| crystal | case | theory | remark | result |
|---|---|---|---|---|
| OH-terminated α-cristobalite SiO$_{2}$(101) with 4.9 OH nm⁻² as single silanols | reaction O-Si(OEt)3* + H2 → O-SiH(OEt)2* + EtOH (co-reactant's ligand exchange; following O-H* + Si(OEt)4 → O-Si(OEt)3* + EtOH; the grafted Si is bonded to one O of the surface), slab area 1.63 nm² per cell | transition-state theory on r2SCAN+rVV10 | this method missed its lab check on barriers | log10(r/s⁻¹) per free site from the gas at 1 Torr and 100 °C -23.7; log10(r/s⁻¹) per free site from the gas at 1 Torr and 200 °C -17.9; log10(r/s⁻¹) per free site from the gas at 1 Torr and 300 °C -14.1; log10(r/s⁻¹) per free site from the gas at 1 Torr and 400 °C -11.4 |
| Ge(111) surface covered with adsorbed hydrogen | reaction SiCl2(g) + H* → SiHCl2* (insertion in a surface bond) at a surface Ge atom, periodic surface cell, 1.25 nm² | transition-state theory on rev-vdW-DF2//r2SCAN+rVV10 | not checked against measurements | log10(rate/s⁻¹) per free site from the gas at 1 Torr, 300 °C 0.2; log10(rate/s⁻¹) per free site from the gas at 1 Torr, 400 °C 0.4; log10(rate/s⁻¹) per free site from the gas at 1 Torr, 500 °C 0.6; common logarithm of the rate constant in s⁻¹ for the adsorbed reactant to cross the barrier at 300 °C 7.4; common logarithm of the rate constant in s⁻¹ for the adsorbed reactant to cross the barrier at 400 °C 8.1; common logarithm of the rate constant in s⁻¹ for the adsorbed reactant to cross the barrier at 500 °C 8.6 |
| clean InN(0001) with a 2×2 In-adatom reconstruction | reaction NH3(g) → NH2* + H* (dissociative adsorption; NH2 goes to the In rest atom and H to the In adatom) at an adatom and the nearest rest atom (bare In and bare In), periodic surface cell, 1.30 nm² | transition-state theory on RPBE//r2SCAN+rVV10 | r2SCAN+rVV10 missed its lab check on barriers; its electronic state is in doubt; the path was followed in a higher electronic state | log10(rate/s⁻¹) per free site from the gas at 1 Torr, 400 °C -2.7; log10(rate/s⁻¹) per free site from the gas at 1 Torr, 550 °C -1.7; log10(rate/s⁻¹) per free site from the gas at 1 Torr, 700 °C -1.0 |
| Si0.5Ge0.5(100)-(2×1), with one Cl on each dimer atom | etch step Cl2(g) → Cl (held as an anion, near the surface but with no covalent bond to it) + Cl (on a further Ge and a further Si), with the surface's Ge-Si parted (the first reaction of Cl2 near the Si-Ge back bond of (*Ge)2(*GeCl)SiCl), near the site: one Ge that starts bonded to Si at 2.38, Ge at 2.44, Ge at 2.44 and Ge at 2.45 Å, 1.22 nm² cell | transition-state theory on HSE06-D3(BJ)//r2SCAN+rVV10 | r2SCAN+rVV10 missed its lab check on barriers; another bond may react more easily; one random arrangement of the alloy | log10(r/s⁻¹) for barrier crossing per vacant site from the gas at 1 Torr and 25 °C -6.6; log10(r/s⁻¹) for barrier crossing per vacant site from the gas at 1 Torr and 250 °C -2.7; log10(r/s⁻¹) for barrier crossing per vacant site from the gas at 1 Torr and 600 °C -0.6; log10 of the rate constant in s⁻¹ for passage from the adsorbed state through the TS at 25 °C 0.0; log10 of the rate constant in s⁻¹ for passage from the adsorbed state through the TS at 250 °C 5.0 |
| (0001)-oriented α-Al$_{2}$O$_{3}$ with a hydroxylated surface, 15.3 bridge-bonded OH per nm² | reaction CoCp(CO)2 → Co(C5H5)(CO)* + CO (neutral ligand's displacement), periodic surface cell, 1.37 nm² | transition-state theory on HSE06-D3(BJ)//r2SCAN+rVV10 | not checked against measurements; a spin crossing wasn't calculated; a structure isn't fully relaxed; its electronic state is in doubt | log10(rate/s⁻¹) per free site from the gas at 1 Torr, 100 °C -7.3; log10(rate/s⁻¹) per free site from the gas at 1 Torr, 200 °C -5.5; log10(rate/s⁻¹) per free site from the gas at 1 Torr, 300 °C -4.3; log10(rate/s⁻¹) per free site from the gas at 1 Torr, 400 °C -3.5; common logarithm of the rate constant in s⁻¹ for the adsorbed reactant to cross the barrier at 100 °C -5.3; common logarithm of the rate constant in s⁻¹ for the adsorbed reactant to cross the barrier at 200 °C -1.3 |
| Cl-terminated m-HfO$_{2}$($\bar{1}$11) (9.2 Cl nm⁻²) | ligand transfer Cl* + SiI(CH3)3 → I* + SiCl(CH3)3, which hands I to a top Hf atom (originally bonded to 4 O and 3 Cl), 1.31 nm^2 surface supercell | transition-state theory on r2SCAN+rVV10 | this method missed its lab check on barriers; a lower path may exist; includes the strain of a crowded layer | log10(rate/s⁻¹) per free site, from the gas at 1 Torr and 150 °C -20.9; log10(rate/s⁻¹) per free site, from the gas at 1 Torr and 250 °C -16.9; log10(rate/s⁻¹) per free site, from the gas at 1 Torr and 350 °C -14.1; lg(k/s⁻¹) at 150 °C, reactant already adsorbed -13.0; lg(k/s⁻¹) at 250 °C, reactant already adsorbed -8.2; lg(k/s⁻¹) at 350 °C, reactant already adsorbed -5.0 |
| dimerized Si(100)-(2×1) with one terminal Si-H bond per dimer atom | etch step (*Si)2(*SiH)Si• + C2F6(g) → (*Si)2(*SiH)SiF + CF3(CF2)(g) (the dangling bond taking F from C2F6), supercell cross-section 1.18 nm² | transition-state theory on RPBE//r2SCAN+rVV10 | r2SCAN+rVV10 missed its lab check on barriers; semilocal DFT tends to lower or remove radicals' barriers | log10(r/s⁻¹) for barrier crossing per vacant site from the gas at 1 Torr and 25 °C -16.3; log10(r/s⁻¹) for barrier crossing per vacant site from the gas at 1 Torr and 250 °C -8.3; log10(r/s⁻¹) for barrier crossing per vacant site from the gas at 1 Torr and 600 °C -3.7 |
| α-AlF$_{3}$(01$\bar{1}$2) with a single AlF$_{3}$ ad-unit | ligand transfer F* + HI → I* + HF, which hands I to the added Al atom (originally bonded to 5 F), 1.92 nm^2 surface supercell | transition-state theory on HSE06-D3(BJ)//r2SCAN+rVV10 | r2SCAN+rVV10 missed its lab check on barriers; the barrier may be largely the molecule's release from another site | log10(rate/s⁻¹) per free site, from the gas at 1 Torr and 150 °C -6.4; log10(rate/s⁻¹) per free site, from the gas at 1 Torr and 250 °C -4.7; log10(rate/s⁻¹) per free site, from the gas at 1 Torr and 350 °C -3.6; lg(k/s⁻¹) at 150 °C, reactant already adsorbed -5.2; lg(k/s⁻¹) at 250 °C, reactant already adsorbed -1.8; lg(k/s⁻¹) at 350 °C, reactant already adsorbed 0.5 |